Si-substituted rutile TiO2 (1 Si_Ti per 8-f.u. cell), -2% biaxially strained (110) layer, C2/m symmetry, axes in the ideal rutile setting, a ≤ b by PBEsol on r²SCAN+rVV10 geometries (remark: not checked against measurements; for one orientation of the dopants) => mean Ti Born charge Z* parallel to a 5.64 e, ⟨Z*_bb⟩ of Ti 5.64 e, average c-axis Born charge of titanium 7.01 e, mean Si Born charge Z* parallel to a 4.65 e, ⟨Z*_bb⟩ of Si 4.65 e, average c-axis Born charge of silicon 5.27 e
a (100) superlattice of rutile TiO2 and ZrO2, 3 and 3 cation planes in turn, stress-free, space group P2, the ideal rutile cell's axes by PBEsol on r²SCAN+rVV10 geometries (remark: not checked against measurements) => mean Ti Born charge Z* parallel to a 5.16 e, ⟨Z*_bb⟩ of Ti 6.09 e, average c-axis Born charge of titanium 6.02 e, mean Zr Born charge Z* parallel to a 6.38 e, ⟨Z*_bb⟩ of Zr 5.57 e, average c-axis Born charge of zirconium 6.48 e
N-doped rutile TiO2 with 1 N replacing O and 1 interstitial H per 8 formula units, lowest-energy config. found, stress = 0, SG Cm, ideal rutile axes, a ≤ b by PBEsol on r²SCAN+rVV10 geometries (remark: not checked against measurements) => mean Ti Born charge Z* parallel to a 5.99 e, ⟨Z*_bb⟩ of Ti 6.24 e, average c-axis Born charge of titanium 7.41 e, mean O Born charge Z* parallel to a -3.04 e, ⟨Z*_bb⟩ of O -3.14 e, average c-axis Born charge of oxygen -3.74 e
8-formula-unit anatase TiO2 cell containing 1 substitutional In_Ti and 1 interstitial Li_i, lowest-energy configuration found, zero stress, space group Cm, ideal anatase axes with a ≤ b by PBEsol on r²SCAN+rVV10 geometries (remark: not checked against measurements) => mean Ti Born charge Z* parallel to a 6.25 e, ⟨Z*_bb⟩ of Ti 6.26 e, average c-axis Born charge of titanium 5.51 e, mean In Born charge Z* parallel to a 3.75 e, ⟨Z*_bb⟩ of In 3.75 e, average c-axis Born charge of indium 3.91 e
(La, P) co-doped anatase TiO2 (1 La_Ti + 1 P_Ti in 8 f.u.), most favorable arrangement found, P1 symmetry, no external stress, a ≤ b in the ideal anatase frame by PBEsol on r²SCAN+rVV10 geometries (remark: not checked against measurements; the anatase cell is probably only metastable; the anatase cell is partly reconstructed) => mean Ti Born charge Z* parallel to a 5.99 e, ⟨Z*_bb⟩ of Ti 5.02 e, average c-axis Born charge of titanium 4.81 e, mean La Born charge Z* parallel to a 4.77 e, ⟨Z*_bb⟩ of La 4.30 e, average c-axis Born charge of lanthanum 4.36 e
perovskite SrTiO3 with 1 Ti replaced by Zr in a supercell of 4 formula units, (111) film clamped to the lattice of SrRuO3, space group P1, pseudocubic axes a ≤ b ≤ c by PBEsol on r²SCAN+rVV10 geometries (remark: not checked against measurements; for one orientation of the dopants) => mean Ti Born charge Z* parallel to a 6.84 e, ⟨Z*_bb⟩ of Ti 6.84 e, average c-axis Born charge of titanium 6.43 e, mean O Born charge Z* parallel to a -3.08 e, ⟨Z*_bb⟩ of O -3.09 e, average c-axis Born charge of oxygen -3.02 e
16-formula-unit anatase TiO2 cell containing 1 substitutional Y_Ti and 1 interstitial H_i, lowest-energy configuration found, zero stress, space group Pm, axes of the ideal anatase cell with a ≤ b by PBEsol on r²SCAN+rVV10 geometries (remark: not checked against measurements) => mean Ti Born charge Z* parallel to a 6.26 e, ⟨Z*_bb⟩ of Ti 6.35 e, average c-axis Born charge of titanium 5.57 e, mean Y Born charge Z* parallel to a 3.96 e, ⟨Z*_bb⟩ of Y 4.50 e, average c-axis Born charge of yttrium 4.18 e
rutile-phase TiO2, (101)-oriented film, in-plane lattice fixed to that of MoO2, space group P1, axes as in undistorted rutile by PBEsol on r²SCAN+rVV10 geometries (remark: not checked against measurements) => mean Ti Born charge Z* parallel to a 5.22 e, ⟨Z*_bb⟩ of Ti 5.54 e, average c-axis Born charge of titanium 7.42 e, mean O Born charge Z* parallel to a -2.61 e, ⟨Z*_bb⟩ of O -2.77 e, average c-axis Born charge of oxygen -3.71 e
a (100) superlattice of rutile TiO2 and GeO2, 7 and 1 cation planes in turn, stress-free, space group P2/m, the ideal rutile cell's axes by PBEsol on r²SCAN+rVV10 geometries (remark: not checked against measurements) => mean Ti Born charge Z* parallel to a 5.81 e, ⟨Z*_bb⟩ of Ti 5.98 e, average c-axis Born charge of titanium 7.65 e, mean Ge Born charge Z* parallel to a 6.25 e, ⟨Z*_bb⟩ of Ge 5.24 e, average c-axis Born charge of germanium 4.48 e
rutile-phase TiO2, -2% biaxially strained (001) layer, P42/mnm symmetry, axes in the ideal rutile setting, a ≤ b by PBEsol on r²SCAN+rVV10 geometries (remark: not checked against measurements) => mean Ti Born charge Z* parallel to a 6.51 e, ⟨Z*_bb⟩ of Ti 6.51 e, average c-axis Born charge of titanium 7.53 e, mean O Born charge Z* parallel to a -3.25 e, ⟨Z*_bb⟩ of O -3.25 e, average c-axis Born charge of oxygen -3.77 e
Zr-substituted rutile TiO2 (1 Zr_Ti per 8-f.u. cell), (101)-oriented film fully strained on IrO2, P-1 symmetry, axes of the ideal rutile cell by PBEsol on r²SCAN+rVV10 geometries (remark: not checked against measurements; for one orientation of the dopants) => mean Ti Born charge Z* parallel to a 6.35 e, ⟨Z*_bb⟩ of Ti 6.01 e, average c-axis Born charge of titanium 7.36 e, mean Zr Born charge Z* parallel to a 6.28 e, ⟨Z*_bb⟩ of Zr 5.89 e, average c-axis Born charge of zirconium 7.14 e
Y-doped rutile TiO2 with 2 Y replacing Ti and 1 O vacancy per 8 formula units, (001) film held at -2% biaxial epitaxial strain, most favorable configuration found, Imm2 (No. 44), ideal rutile coordinate system with a ≤ b by PBEsol on r²SCAN+rVV10 geometries (remark: not checked against measurements) => mean Ti Born charge Z* parallel to a 5.18 e, ⟨Z*_bb⟩ of Ti 5.18 e, average c-axis Born charge of titanium 5.89 e, mean Y Born charge Z* parallel to a 4.14 e, ⟨Z*_bb⟩ of Y 4.14 e, average c-axis Born charge of yttrium 4.69 e
rutile TiO2 with 2 B for Ti and 1 O vacancy in 12 formula units, lowest arrangement found, stress-free, space group P1, the ideal rutile cell's axes a ≤ b by PBEsol on r²SCAN+rVV10 geometries (remark: not checked against measurements; the rutile cell is partly reconstructed; the rutile cell can't hold a distortion that may lower it) => mean Ti Born charge Z* parallel to a 5.67 e, ⟨Z*_bb⟩ of Ti 5.82 e, average c-axis Born charge of titanium 6.36 e, mean B Born charge Z* parallel to a 2.92 e, ⟨Z*_bb⟩ of B 1.95 e, average c-axis Born charge of boron 3.66 e
superlattice of alternating rutile TiO2 and SnO2 layers in the (001) orientation, 3 cation layers alternating with 3, unstressed Amm2 phase, parent rutile axes with a ≤ b by PBEsol on r²SCAN+rVV10 geometries (remark: not checked against measurements) => mean Ti Born charge Z* parallel to a 5.95 e, ⟨Z*_bb⟩ of Ti 5.95 e, average c-axis Born charge of titanium 5.93 e, mean Sn Born charge Z* parallel to a 4.19 e, ⟨Z*_bb⟩ of Sn 4.19 e, average c-axis Born charge of tin 5.52 e
perovskite CaTiO3 with 7 Ti replaced by Hf in a supercell of 8 formula units, single SQS, zero stress, space group P-1, pseudocubic axes a ≤ b ≤ c by PBEsol on r²SCAN+rVV10 geometries (remark: not checked against measurements) => mean Ti Born charge Z* parallel to a 6.05 e, ⟨Z*_bb⟩ of Ti 5.97 e, average c-axis Born charge of titanium 6.16 e, mean O Born charge Z* parallel to a -2.69 e, ⟨Z*_bb⟩ of O -2.73 e, average c-axis Born charge of oxygen -2.75 e
(111) SrTiO3/BaTiO3 perovskite SL, 2 and 2 cation planes in turn, stress-free, space group Cm, pseudocubic axes a ≤ b ≤ c by PBEsol on r²SCAN+rVV10 geometries (remark: not checked against measurements) => mean Ti Born charge Z* parallel to a 6.73 e, ⟨Z*_bb⟩ of Ti 6.70 e, average c-axis Born charge of titanium 6.61 e, mean O Born charge Z* parallel to a -3.14 e, ⟨Z*_bb⟩ of O -3.13 e, average c-axis Born charge of oxygen -3.10 e
perovskite SrTiO3 with 1 Na for Sr and 1 F for O in 4 formula units, lowest arrangement found, stress-free, space group Cm, pseudocubic axes a ≤ b ≤ c by PBEsol on r²SCAN+rVV10 geometries (remark: not checked against measurements) => mean Ti Born charge Z* parallel to a 6.81 e, ⟨Z*_bb⟩ of Ti 6.19 e, average c-axis Born charge of titanium 6.69 e, mean O Born charge Z* parallel to a -3.14 e, ⟨Z*_bb⟩ of O -2.83 e, average c-axis Born charge of oxygen -3.12 e
anatase TiO2 with 1 Mg for Ti and 2 Ta for Ti in 16 formula units, lowest arrangement found, stress-free, space group P-4m2, the ideal anatase cell's axes a ≤ b by PBEsol on r²SCAN+rVV10 geometries (remark: not checked against measurements) => mean Ti Born charge Z* parallel to a 6.54 e, ⟨Z*_bb⟩ of Ti 6.54 e, average c-axis Born charge of titanium 5.46 e, mean Mg Born charge Z* parallel to a 2.37 e, ⟨Z*_bb⟩ of Mg 2.37 e, average c-axis Born charge of magnesium 2.51 e
rutile TiO2 with 1 Ti replaced by B and 1 by Ta in a supercell of 8 formula units, most stable configuration found, cell and ions fully relaxed, P1 symmetry, ideal rutile axes (a ≤ b) by PBEsol on r²SCAN+rVV10 geometries (remark: not checked against measurements) => mean Ti Born charge Z* parallel to a 5.53 e, ⟨Z*_bb⟩ of Ti 5.79 e, average c-axis Born charge of titanium 6.98 e, mean Ta Born charge Z* parallel to a 7.40 e, ⟨Z*_bb⟩ of Ta 8.12 e, average c-axis Born charge of tantalum 7.61 e
Ca-doped rutile TiO2 with 1 Ca replacing Ti and 2 interstitial H per 8 formula units, lowest-energy config. found, stress = 0, SG Cm, ideal rutile axes, a ≤ b by PBEsol on r²SCAN+rVV10 geometries (remark: not checked against measurements) => mean Ti Born charge Z* parallel to a 5.49 e, ⟨Z*_bb⟩ of Ti 6.01 e, average c-axis Born charge of titanium 6.35 e, mean Ca Born charge Z* parallel to a 2.56 e, ⟨Z*_bb⟩ of Ca 2.71 e, average c-axis Born charge of calcium 2.94 e
La-doped rutile TiO2 with 2 La replacing Ti and 1 O vacancy per 8 formula units, (110) film, 0% biaxial misfit strain, most stable of the configurations tested, P1 phase, ideal rutile frame with a ≤ b by PBEsol on r²SCAN+rVV10 geometries (remark: not checked against measurements; the rutile cell is partly reconstructed; for one orientation of the dopants) => mean Ti Born charge Z* parallel to a 4.70 e, ⟨Z*_bb⟩ of Ti 4.81 e, average c-axis Born charge of titanium 5.52 e, mean La Born charge Z* parallel to a 4.20 e, ⟨Z*_bb⟩ of La 4.40 e, average c-axis Born charge of lanthanum 4.65 e
Hf-substituted rutile TiO2 (1 Hf_Ti per 8-f.u. cell), 0% biaxially strained (110) layer, C2/m symmetry, axes in the ideal rutile setting, a ≤ b by PBEsol on r²SCAN+rVV10 geometries (remark: not checked against measurements; for one orientation of the dopants) => mean Ti Born charge Z* parallel to a 6.01 e, ⟨Z*_bb⟩ of Ti 6.01 e, average c-axis Born charge of titanium 7.38 e, mean Hf Born charge Z* parallel to a 5.88 e, ⟨Z*_bb⟩ of Hf 5.88 e, average c-axis Born charge of hafnium 7.05 e
anatase TiO2 with 1 Sc for Ti and 1 Cl for O in 8 formula units, lowest arrangement found, stress-free, space group P1, the ideal anatase cell's axes a ≤ b by PBEsol on r²SCAN+rVV10 geometries (remark: not checked against measurements; functionals give different space groups) => mean Ti Born charge Z* parallel to a 6.10 e, ⟨Z*_bb⟩ of Ti 5.86 e, average c-axis Born charge of titanium 5.60 e, mean Sc Born charge Z* parallel to a 4.77 e, ⟨Z*_bb⟩ of Sc 3.90 e, average c-axis Born charge of scandium 4.22 e
perovskite CaTiO3 with 1 Ca replaced by Mg in a supercell of 8 formula units, stress-free, space group Pm, pseudocubic axes a ≤ b ≤ c by PBEsol on r²SCAN+rVV10 geometries (remark: not checked against measurements) => mean Ti Born charge Z* parallel to a 6.92 e, ⟨Z*_bb⟩ of Ti 6.81 e, average c-axis Born charge of titanium 6.39 e, mean O Born charge Z* parallel to a -3.11 e, ⟨Z*_bb⟩ of O -3.07 e, average c-axis Born charge of oxygen -2.93 e